{"compound": "RhSi", "space_group": "P2_1/c", "method": "DFT-PBEsol", "remark": "doubtful", "density of electronic states g(E) within roughly 0.2 eV on either side of the Fermi level [states/eV per atom]": 0.092}
{"compound": "ZrMoSe2Te2", "space_group": "Cm", "system": "isolated sheet, 1-layer-thick film", "method": "PBE+D3(BJ)", "energy of cleavage [J/m2]": 0.49}
{"compound": "InAlPSb", "space_group": "R3m", "system": "neutral antisite aluminum on the indium sublattice, calculated in a cell of 28 atoms", "method": "DFT-PBE", "density of electronic states g(E) within roughly 0.4 eV on either side of the Fermi level [states/eV per atom]": 0.079}
{"compound": "Si(001) slab", "space_group": "C2/m", "system": "d_slab = 17.3 Å, hydrogen termination", "experimental value": "bulk Si (Fd-3m): smallest direct gap = 3.5 eV (298 K, at zone centre)", "method": "vdW-DF-C09", "calculated direct gap Eg,dir [eV]": 0.966}